Simulation summary

## amorphous SiO2 with 4.1 OH per nm², reaction O-H* + MoO2Cl2 → O-MoO2Cl* + HCl at a full inhibitor layer of (diethylamino)trimethylsilane (bound by SiMe3(NEt2) + H* → SiC3H9* + C4H11N; 2.8 per nm²), 1.45 nm² cell
optB88-vdW//r2SCAN+rVV10 results
remark: not checked against measurements; one patch of a glass that a learned potential made; the slab has a lower form
TS energy relative to separated reactants: 0.71 eV
E<sub>TS</sub> − E<sub>IS</sub>, with the adsorbed state as initial state (IS): 1.32 eV
reaction energy before product desorption, relative to the separated reactants: 0.05 eV
ΔE, separated reactants → separated products: 0.28 eV

## amorphous ternary oxide containing indium and gallium in a mole ratio of 2 to 1, O atom (neighbours Ga at 1.91 Å (which has 4 O), Ga at 1.95 Å (6 O), In at 2.15 Å (4 O); 2.25 Å from the defect) at an O vacancy holding one H (charge +1; as H on metal; the missing O was bonded to 2 In and 1 Ga; nearest metals Ga at 1.9 Å, In at 2.0 Å, In at 2.1 Å, Ga at 3.4 Å and In at 3.6 Å)
DFT-r2SCAN results
remark: such values missed their lab check; a learned potential made the glass
nuclear quadrupole coupling constant C_Q of ¹⁷O: 4.59 MHz
quadrupolar asymmetry parameter η<sub>Q</sub>: 0.27

## gas-phase dissociative ionization e⁻ + SbPhCl2 → SbPhCl + Cl⁺ + 2 e⁻
ωB97M-V//ωB97X-D3(BJ) results
remark: not checked against measurements
0 K thermochemical threshold energy: 16.36 eV

## single Ni adatom on θ-TaN(0001), with a full layer of NH in the places of the next N, unreacted on the surface
r2SCAN+rVV10 results
remark: this method missed its lab check; the program warned about an electronic state; the slab's magnetism may be an artefact; an idealized termination
adatom binding energy E<sub>b</sub>, free-atom reference (positive = bound): 2.65 eV

## Ba-doped m-ZrO<sub>2</sub> (P21/c), 6.25 cat% Ba, with 3.12% compensating O vacancies, zero external stress, random alloy modelled by one Zr<sub>30</sub>Ba<sub>2</sub>O<sub>62</sub> SQS
r2SCAN+rVV10 results
remark: not checked against measurements
⟨ε<sub>∞</sub>⟩: 4.85

## vacuum-separated Hf<sub>0.5</sub>Zr<sub>0.5</sub>O<sub>2</sub> (-111) slab containing 5 cation layers and constructed from the monoclinic structure (space group P21/c), 3 H<sub>2</sub>O adsorbed on each side of the slab per 44 Å² cell, alternating Hf and Zr cation planes
r2SCAN+rVV10 results
remark: not checked against measurements
bulk-referenced out-of-plane strain between cation planes 1 and 2 (labeled from the surface, two-face average): -0.1 %
bulk-referenced out-of-plane strain between cation planes 2 and 3 (labeled from the surface, two-face average): 0.2 %

## adsorbate-free Ni (111) facet, surface Ni atom (bonded to 12 Ni; 2.0 Å below the surface's top heavy atom; one of 16 alike)
r2SCAN on r2SCAN+rVV10 geometries results
ground-state q<sub>Bader</sub>(Ni): 0.03 e
Bader atomic charge q(Ni) in the core-hole final state, hole charge counted: 0.19 e
local spin magnetic moment on Ni in the ground state: 0.76 μ_B
μ<sub>spin</sub>(Ni) with the core hole: -0.06 μ_B

## monoclinic (P21/c) ZrO2 with Ta on 3.12% of the cation sites and N on 1.56% of the anion sites, stress-free, one quasi-random Zr31TaO63N cell
DFT-r2SCAN results
remark: not checked against measurements
⟨ε<sub>∞</sub>⟩: 4.93

## cubic yttria, Al<sub>Y</sub>-V<sub>Y</sub> associate, charge -3, C1 symmetry, further mode above the host's phonon bands: the highest of 2, largest on an O with 3 Y as neighbours
DFT-r2SCAN results
harmonic frequency ω: 660 cm⁻¹

## zinc(II) oxide (ZnO), Cu<sub>Zn</sub>-F<sub>O</sub> associate, charge +1, spin 1/2, about Cs symmetry, nucleus: Zn with 4 O at 1.96 to 2.01 Å, 3.15 Å from the atom with the most spin, mean of 2 alike
DFT-HSE06 results
⁶⁷Zn electric quadrupole coupling e²qQ/h: 7.60 MHz
electric field gradient asymmetry parameter: 0.55
spin density integrated over the atom's Voronoi cell: 0.004 electrons
local p-channel spin population (PAW-sphere projection): 0.001 electrons
atomic d spin population ρ<sub>d</sub> (PAW sphere): 0.003 electrons

## tetragonal P4mm PbTiO<sub>3</sub>(001) ferroelectric capacitor with Pt(001) electrodes under short-circuit boundary conditions, 17 cation planes thick, ending in TiO2, fcc Pt strained to fit the film, abrupt single-domain model
PBEsol on r2SCAN+rVV10 geometries results
remark: the same calculation in HSE06 missed its lab check; a band edge may be pinned at the Fermi level
conduction-band offset from the electrode Fermi level (P away from the interface): 0.64 eV
Φ<sub>n</sub> (P pointing toward the interface): 0.16 eV
Schottky barrier for holes Φ<sub>Bp</sub> (P away from the contact): 1.04 eV
depth of the valence-band maximum below the electrode Fermi level (P toward the interface): 1.52 eV

## the reaction 1/2 [IrCl3]2(g) + 1/2 SiH4(g) → Ir(s) + 1/2 SiHCl3(g) + 3/2 HCl(g)
rev-vdW-DF2 results
remark: this method missed its lab check, putting depositions too far uphill
reaction energy from total electronic energies: -3.12 eV
reaction free energy ΔG(T = 200 °C, p<sub>i</sub> = 1 bar for each gas): -3.74 eV
reaction free energy ΔG(T = 300 °C, p<sub>i</sub> = 1 bar for each gas): -3.86 eV
reaction free energy ΔG(T = 400 °C, p<sub>i</sub> = 1 bar for each gas): -3.98 eV

## bare (110) face of tungsten, reaction C6H9* + H2O → hexyne + OH* at a full inhibitor layer of 3-hexyne (bound by hexyne → C6H9* + ½ H2; 3.4 per nm²), 1.48 nm² supercell, gas pressure 10 Pa
transition-state theory on optB88-vdW//r2SCAN+rVV10 results
remark: r2SCAN+rVV10 missed its lab check on layers' densities and losses
activation energy of the reaction from the adsorbed state, from the local Arrhenius slope at 250 °C: 0.08 eV
base-10 logarithm of the unimolecular rate constant from the adsorbed state in s⁻¹ at 250 °C: 11.6
log10 of the reverse rate constant in s⁻¹ at 250 °C: 4.0
−k<sub>B</sub> d ln k<sub>des</sub>/d(1/T) of the gaseous product at 250 °C: 2.98 eV
log10 of the rate coefficient for desorption of the gaseous product in s⁻¹ at 250 °C: -8.3
log10 of the probability of reaction per gas-surface collision at 250 °C: -15.8

## an adatom of O on free-standing monolayer WSi2N4
rev-vdW-DF2 results
remark: such values missed their lab check
trap level E<sub>t</sub> − E<sub>v</sub> (+/0): -0.54 eV
trap depth E<sub>c</sub> − E<sub>t</sub> (+/0): 2.62 eV
CTL (+1/0) w.r.t. vacuum: -5.88 eV
trap level E<sub>t</sub> − E<sub>v</sub> (0/-): 0.52 eV
trap depth E<sub>c</sub> − E<sub>t</sub> (0/-): 1.56 eV
CTL (0/-1) w.r.t. vacuum: -4.83 eV

## cubic titanium mononitride (TiN) (Fm-3m), slip by 1/2[1-10] on the (110) plane, ε<sub>zz</sub> = +3% (z ∥ plane normal), enthalpy at the corresponding fixed σ<sub>zz</sub>
DFT-r2SCAN results
remark: not checked against measurements
unstable SFE with out-of-plane relaxation only: 931 mJ/m²
u<sub>max</sub>/u<sub>slip</sub> on the γ-line, with relaxation only perpendicular to the slip plane: 0.33
ideal shear strength (atoms relaxed only normal to the slip plane): 17.97 GPa

## an extra Mg atom in amorphous Si2N2O, charge 0, mean over cells' lowest sites
PBEsol on r2SCAN geometries results
remark: not checked against measurements; a learned potential made the glass; the guest binds to a flaw of the glass in some cells; the glass settled further in some cells; this method may prefer other sites
solution energy referenced to bulk Mg: -0.87 eV
insertion energy relative to an isolated Mg atom: -2.58 eV

## gaseous IrClBr⁺, quintet, cation of: bromochloroiridium
PBE0-D3(BJ)//ωB97X-D3(BJ) results
remark: the singlet is spin-contaminated, so the true gap may differ much; a ground state's spin is unsure
electronic energy difference (singlet minus quintet): 0.46 eV

## amorphous porous organosilicate (SiCOH) with a 2:3 molar ratio of methyl groups to silicon (Si<sub>27</sub>C<sub>18</sub>O<sub>45</sub>H<sub>54</sub> structural model), reaction Si-O + HF → Si-F + H-O of one molecule with one Si-O bond, single typical site: bond length 1.62 Å, Si under attack with 3 O and 1 C neighbors, departing O with 2 Si neighbors and a bond angle of 141°
r2SCAN on r2SCAN+rVV10 geometries results
remark: barely checked against measurements; the glass is a bond-switching model; probably about 0.2 eV too low, to judge by coupled cluster on molecules
transition-state energy relative to the gas-phase molecule and pristine glass: 1.02 eV
energy barrier relative to the most stable pre-reaction complex at the bond: 1.37 eV

## gas-phase reaction AlH2(CH3CH(CH3)O) → AlH2(CH3CHO) + CH3
optB88-vdW//PBE0-D3(BJ) results
remark: not checked against measurements
enthalpy change for the reaction at 298 K: 332.8 kJ/mol

## reaction Ru(MeCp)2* → Ru(MeCp)* + (MeCp)* on Ru(0001)
harmonic transition-state theory on RPBE//rev-vdW-DF2 results
remark: the saddle is mainly another motion than the bond's breaking
log10 of the reverse rate coefficient in s⁻¹ per surface site at 300 °C, for unit coverages of the reacting species: -14.1
log10 of the reactive uptake coefficient per gas-surface collision at T = 300 °C: -20.5

## bare (111) face of platinum, reaction Si(nPr)(OMe)3 → C6H15O3Si* + H* (by C-H scission; Si(nPr)(OMe)3 = trimethoxy(propyl)silane), 1.07 nm² supercell, gas pressure 10 Pa
transition-state theory on rev-vdW-DF2//r2SCAN+rVV10 results
remark: this method missed its lab check on sticking probabilities; assumes that the H is carried off; its electronic state is in doubt; with estimated vibrations
log₁₀ of the net reaction rate per surface site (s⁻¹) at 150 °C, side reactions ignored: 1.1
log₁₀ of the net reaction rate per surface site (s⁻¹) at 250 °C, side reactions ignored: 0.3
log₁₀ of the net reaction rate per surface site (s⁻¹) at 350 °C, side reactions ignored: -0.2
log₁₀ of the net reaction rate per surface site (s⁻¹) at 450 °C, side reactions ignored: -0.6

## wurtzite beryllia (P6<sub>3</sub>mc), V<sub>Be</sub>, global-minimum configuration found for each charge state
HSEsol results
remark: not checked against measurements
algebraically smallest eigenvalue of P<sub>ij</sub>, the elastic dipole tensor, in the 0 charge state (positive if the crystal expands): 1.4 eV
middle principal value of the elastic dipole tensor P<sub>ij</sub> at q = 0 (positive = expands the crystal): 2.3 eV
largest principal value of the elastic dipole tensor in charge state 0 (positive for lattice expansion): 6.5 eV

## NiI<sub>2</sub>* on Ni/Si-terminated NiSi(111)
rev-vdW-DF2 results
remark: some starts fell apart, so it may be short-lived
vibrational zero-point energy change accompanying adsorption: 0.02 eV
net adsorbate charge (Bader partitioning of the electron density): -0.85 e
work function shift on adsorption at 1 adsorbate per 1.16 nm²: 0.08 eV
harmonic ν<sub>max</sub> of the adsorbate: 221 cm⁻¹

## the reaction TiBr* + H* → Ti* + HBr* on Al-terminated Al3Ti(110)
r2SCAN+rVV10//rev-vdW-DF2 results
remark: the same calculation in rev-vdW-DF2 missed its lab check; the program warned about an electronic state; a lower minimum lies just before the saddle; the saddle is mainly another motion than the bond's breaking
barrier height from the separately adsorbed reactants: 2.55 eV

## amorphous HfO<sub>2</sub> with a surface OH concentration of 6.7 per nm², reaction O-H* + Ti(OiPr)4 → O-Ti(OiPr)3* + iPrOH (first ligand exchange), 1.19 nm² slab cell
ωB97M-V//r2SCAN+rVV10 results
remark: not checked against measurements; one patch of a glass that a learned potential made
adsorption energy of the reactant before it reacts (negative values mean binding): -2.75 eV
energy of reaction between isolated reactants and isolated products: -1.09 eV
E(separated products, best site found) − E(separated reactants): -1.82 eV
reaction energy to the adsorbed product state, referenced to the separated reactants, before desorption: -2.39 eV
ΔE<sub>des</sub> of the gaseous product: 1.30 eV

## sublimation 1/2 Ga2(C4H11N2)2(Me)4(s) → GaC6H17N2(g) (C4H11N2 has SMILES CC(C)(C)N[NH-]), molecular crystal, space group Pca21, 4 formula units per primitive cell, an ordered model of a disordered crystal
r2SCAN-D4//rev-vdW-DF2 results
remark: the same calculation in rev-vdW-DF2 missed its lab check on differences between like compounds
static sublimation energy without vibrational contributions: 148.0 kJ/mol
sublimation enthalpy at 298 K from the static energy with a −2RT correction: 143.1 kJ/mol

## GB diffusion of O in fcc Rh, Σ9 (221)[1-10] symmetric tilt boundary
DFT-PBEsol results
remark: the same calculation in r2SCAN missed its lab check
relative stability of substitutional O (energy above the lowest-energy O state there): 0.53 eV
energy of the O interstitial relative to the lowest-energy O configuration there: 0.00 eV

## In<sub>2</sub>O<sub>3</sub> in the amorphous phase, In atom (bonded to 6 O; 3.40 Å from the defect) at interstitial H (charge -1; as a hydroxyl; nearest metals In at 2.2 Å, In at 2.4 Å, In at 2.5 Å, In at 3.0 Å and In at 3.4 Å)
HSE06 on r2SCAN geometries results
remark: such values missed their lab check, which had only other elements; a learned potential made the glass; it may ionize in a larger cell; metals trap two of the electrons, and in HSE06 such forms are almost never as stable as charge +1
¹¹⁵In NQCC (C_Q): -205 MHz

## saddle point for the gas-phase VOCl<sub>3</sub> + Si<sub>2</sub>H<sub>6</sub> → VH(O)Cl<sub>2</sub> + SiH<sub>3</sub>SiH<sub>2</sub>Cl ligand-exchange reaction, S = 0 pathway
ωB97X-D3(BJ) results
magnitude of the imaginary wavenumber: 283 cm⁻¹
length of the additional V-Si bond between the two reactants: 3.01 Å
V-Si Mayer bond order (extra bond between the reactants): 0.25
Hirshfeld charge of the first reactant fragment: -0.09 e

## amorphous Si2N2O with 1.7 NH2, 3.4 OH and 3.4 NH per nm², etch step (*NH)2(*O)Si(OH) + HF(g) → (*NH)(*O)SiF(OH) + *NH2 (HF breaking the Si-N back bond), at the Si that starts bonded to O at 1.62, O at 1.66, N at 1.70 and N at 1.73 Å, whose 1.73 Å bond breaks, 1.18 nm² cell
transition-state theory on r2SCAN+rVV10 results
remark: this method missed its lab check on barriers; a higher saddle may lie on the way; its edge-sharing tetrahedra may be unusually reactive; one patch of a glass that a learned potential made; one site of one small amorphous model; the surface is metastable, as it has a lower form
log10(r/s⁻¹) for barrier crossing per vacant site from the gas at 1 Torr and 250 °C: 0.0
log10(r/s⁻¹) for barrier crossing per vacant site from the gas at 1 Torr and 600 °C: 0.9
log10 of the rate constant in s⁻¹ for reaction from the adsorbed state at 25 °C: -5.7
log10 of the rate constant in s⁻¹ for reaction from the adsorbed state at 250 °C: 2.0
log10 of the rate constant in s⁻¹ for reaction from the adsorbed state at 600 °C: 6.1

## gas-phase dissociative electron attachment e⁻ + InMe(NH2)2 → In(NH2)2 + CH3⁻
CCSD(T)//ωB97X-D3(BJ) results
remark: not checked against measurements
0 K thermochemical threshold energy: 2.70 eV

## amorphous indium gallium zinc oxide with an atomic ratio of In:Ga:Zn = 1:3:6, 11 O atoms (those within 4 Å of the defect) at an O vacancy (charge +2; the missing O was bonded to 2 Ga and 2 Zn; nearest metals Zn at 2.4 Å, Ga at 2.4 Å, Zn at 2.5 Å, Ga at 3.0 Å and Zn at 3.1 Å)
DFT-r2SCAN results
remark: not checked against measurements; a learned potential made the glass; without the cell's charged background, about 0.2 eV higher per unit of positive charge
site-averaged initial-state O 1s CLBE shift relative to the same sites without the defect: 0.19 eV